Calculated properties

KNaTiO3 (space group No. 15)
functional: r2SCAN
shear modulus: 30.5 GPa
Young's modulus: 79.5 GPa
Poisson ratio: 0.30
density: 3.07 g/cm³
hydrostatic bulk modulus: 63.3 GPa
universal anisotropy index: 2.5

Ag3CrSe4 (space group No. 215)
functional: r²SCAN+rVV10
shear modulus: 4.2 GPa
Young's modulus: 11.9 GPa
Poisson ratio: 0.41
density: 4.98 g/cm³
hydrostatic bulk modulus: 22.3 GPa
universal anisotropy index: 6.2